First-principles data

fully CH₃-passivated Si(111) (one group on each first-layer atom), band of the symmetric C-H stretch of CH3 bonded to Si (9 modes per cell), cell area 1.2 nm²
functional: DFT-PBEsol
remark: not checked against measurements; rough, from few k-points
integrated IR absorption intensity per cell, summed over both in-plane polarisations: 0.6 km/mol

α-cristobalite SiO₂(101) surface with 4.9 single silanol groups per nm², band of the O-H stretch of hydrogen-bonded OH bonded to Si (the 2nd highest in wavenumber of 3 such; one mode per cell) at the reacting site after the step O-H* + Si(nPr)(OMe)3 → O-Si(nPr)(OMe)2* + MeOH, cell area 1.6 nm²
functional: DFT-PBEsol
remark: not checked against measurements; the product may have lower forms
IR intensity per cell with the field normal to the surface: 200 km/mol